DFT results

ordered Ge₀.₁₂₅Si₀.₈₇₅ (space group P4̄3m, No. 215) was studied in r2SCAN+rVV10, where its lattice thermal conductivity in its best direction at 300 K by the Boltzmann equation in r2SCAN equals 67.48 W/(m K).
PtSbS (space group P213) (compare: mixture) was studied in LDA against the same mixture relaxed again, where its energy in LDA above the mixture of its competing phases equals -16 meV per atom.
Within r2SCAN, stannic oxide (space group Fd3̄m, No. 227) is found to have a net magnetic moment of 0.0 μB/atom.
Within PBEsol, Ga₂Fe₅Si (space group R3̄m, No. 166) is found to have a largest atomic moment of 2.38 μB, a magnetisation of 0.00 T, a size of the spin polarisation at Fermi level of 0.00 % and a lead of parallel spins over the best other order of -11 meV per magnetic atom.